First-principles data

Task: estimate the DFT (r2SCAN) result for NaInH4 (space group No. 63).
Answer: computed Eg 4.66 eV

Q: What does DFT (r2SCAN) give for Mg2ZnBN3 (space group P63/mmc)?
A: The computed Eg is 1.25 eV.